{"compound": "Y2Au2Tl", "space_group": "#127", "method": "r2SCAN", "V/N [Å³ per atom]": 24}
{"compound": "YI3 (yttrium iodide)", "space_group": "#148", "method": "r2SCAN+D4", "net magnetization [Bohr magnetons per atom]": 0.0}
{"compound": "BaPb2Sb2As2", "space_group": "#166", "method": "r2SCAN", "net magnetization [Bohr magnetons per atom]": 0.0}
{"compound": "La2GeSiSe", "space_group": "R3m", "method": "r2SCAN+rVV10", "ΔH_f [eV per atom]": -1.4}
{"compound": "TlAlS2", "space_group": "#119", "method": "HSE06 with spin-orbit coupling", "ΔE_g (smallest vertical gap minus band gap, HSE06 with SOC) [eV]": 0.91, "E_g(HSE06) − E_g(HSE06+SOC) [eV]": 0.36}
{"compound": "NaOH", "space_group": "P4/nmm", "method": "HSE06", "calculated bandgap [eV]": 5.0}
{"compound": "CsCrSnSe4", "space_group": "#6", "method": "r2SCAN+rVV10", "DOS effective mass of electrons m_de [mₑ]": 0.90, "effective electron mass m_n* in the direction of lowest mass [mₑ]": 0.34, "electron effective mass in the heaviest direction [mₑ]": 6.49, "CB to CB+1 separation ΔE at the CBM k-point [eV]": 1.33, "hole DOS mass [mₑ]": 3.78, "smallest principal effective mass of holes [mₑ]": 0.61}
{"compound": "TiNbB4", "space_group": "#71", "method": "r2SCAN", "V/N [Å³ per atom]": 9}
{"compound": "La4Th", "space_group": "#139", "method": "r2SCAN+rVV10", "net magnetization [Bohr magnetons per atom]": 0.0}
{"compound": "AlPS4 (aluminum thiophosphate)", "space_group": "#112", "method": "r2SCAN+rVV10", "highest Γ-point phonon frequency without LO–TO splitting [cm⁻¹]": 597, "dominant Raman peak position (120–400 cm⁻¹ window) [cm⁻¹]": 145, "absolute Raman efficiency of the dominant line in the 120–400 cm⁻¹ window [10⁻⁹ per cm and steradian]": 502.6, "total Raman efficiency S_tot in the 120–400 cm⁻¹ window without LO lines [10⁻⁹ per cm and steradian]": 1226.7, "area of the most intense Raman band in the 120–400 cm⁻¹ range as a percentage of the full-spectrum area [%]": 21}
{"compound": "Nb3Cd", "space_group": "#223", "method": "r2SCAN", "V/N [Å³ per atom]": 18}
{"compound": "NaBiSe2", "space_group": "#166", "method": "HSE06", "calculated bandgap [eV]": 1.7}
{"compound": "Zn2Ti3O8", "space_group": "#166", "method": "r2SCAN", "optical dielectric constant": 5.36, "frequency of the lowest Γ-point optical mode [cm⁻¹]": -87, "highest phonon frequency at Γ with the non-analytical term correction [cm⁻¹]": 738}
{"compound": "SrZnSn2O6", "space_group": "#162", "method": "a calculation of effective masses (r2SCAN on HSE06's structure, without spin-orbit coupling)", "smallest principal effective mass of holes [mₑ]": 4.11, "hole effective mass in the heaviest direction [mₑ]": 11.23, "splitting between the top two valence bands at the VBM [eV]": 0.00, "smallest vertical gap to the next band up among states near the conduction band edge [eV]": 3.68, "closest approach in energy of the top valence band to the next lower band around the VBM [eV]": 0.00}
{"compound": "MgCl2·2H2O", "space_group": "#12", "method": "BSE on r2SCAN", "linear dichroism at the O 1s absorption edge [Mb]": 9.27, "redshift of the first oxygen K-edge peak from the conduction band onset by the Bethe-Salpeter equation [eV]": 2.6}
{"compound": "Hf2SiAs3", "space_group": "#115", "method": "r2SCAN", "V/N [Å³ per atom]": 18}
{"compound": "BiO2 (bismuth dioxide)", "space_group": "#15", "method": "r2SCAN+rVV10", "ΔH_f [eV per atom]": -1.2}
{"compound": "LiPt2Bi3", "space_group": "R3m", "method": "r2SCAN", "net magnetization [Bohr magnetons per atom]": 0.0}
{"compound": "Mo2AlSi3", "space_group": "P4mm", "method": "r2SCAN", "crystallographic density D_x [g/cm³]": 6.08, "formation energy with respect to competing phases [meV/atom]": 38, "cohesive energy E_c [eV per atom]": 5.22, "D(E_F) [per eV per atom]": 0.43}
{"compound": "RbP4N7", "space_group": "#62", "method": "r2SCAN with independent particles and HSE06's gap, where absorption reaches 1 per μm", "remark": "by direct transitions alone, 0.26 eV above the indirect gap", "photon energy at α = 1 × 10⁴ cm⁻¹ [eV]": 5.58}
{"compound": "Ca4Mg3Hg", "space_group": "Im-3m", "method": "r2SCAN", "crystallographic density D_x [g/cm³]": 3.03, "formation energy with respect to competing phases [meV/atom]": 49, "cohesive energy E_c [eV per atom]": 1.93, "D(E_F) [per eV per atom]": 0.74}
{"compound": "Ca3Sc4Al5", "space_group": "#123", "method": "r2SCAN", "ΔH_f [eV per atom]": -0.3}
{"compound": "RbNbOCl4", "space_group": "#5", "method": "HSE06+D3", "V/N [Å³ per atom]": 24}
{"compound": "BaPtSb", "space_group": "#187", "method": "isotropic Eliashberg theory in PBEsol, with spin-orbit coupling", "isotropic Eliashberg T_c with SOC [K]": 3.5}
{"compound": "Ta5As4", "space_group": "#87", "method": "r2SCAN", "net magnetization [Bohr magnetons per atom]": 0.0}
{"compound": "YNbO4 (yttrium niobate)", "space_group": "#13", "method": "r2SCAN", "ΔH_f [eV per atom]": -3.5}
{"compound": "post-perovskite sodium zinc fluoride", "method": "r2SCAN", "net magnetization [Bohr magnetons per atom]": 0.0}
{"compound": "La2MnCrO6", "space_group": "C2/m", "method": "r2SCAN", "DOS effective mass of electrons m_de [mₑ]": 1.92, "effective electron mass m_n* in the direction of lowest mass [mₑ]": 0.56, "CB to CB+1 separation ΔE at the CBM k-point [eV]": 0.91, "hole DOS mass [mₑ]": 2.47, "smallest principal effective mass of holes [mₑ]": 0.66, "hole effective mass in the heaviest direction [mₑ]": 4.18}
{"compound": "CuZnSn3P5", "space_group": "C2", "method": "r2SCAN+rVV10", "hole effective mass in the heaviest direction [mₑ]": 2.51, "splitting between the top two valence bands at the VBM [eV]": 0.10, "smallest vertical gap to the next band up among states near the conduction band edge [eV]": 0.35, "closest approach in energy of the top valence band to the next lower band around the VBM [eV]": 0.04, "splitting between the spin-up and spin-down conduction band minima [eV]": 0.00, "energy separation between the VBM and the opposite-spin valence band edge [eV]": 0.00}
{"compound": "BeCN2", "space_group": "#36", "method": "r2SCAN, for one domain at 0 K", "abs(d_33) [pC/N]": 0.0}
{"compound": "ordered Rb0.5KLi0.5SO4", "space_group": "#164", "method": "r2SCAN", "V/N [Å³ per atom]": 14}
{"compound": "CsTa3Te3", "space_group": "#71", "method": "r2SCAN+rVV10", "crystallographic density D_x [g/cm³]": 8.21, "formation energy with respect to competing phases [meV/atom]": 111, "cohesive energy E_c [eV per atom]": 5.22, "D(E_F) [per eV per atom]": 0.13}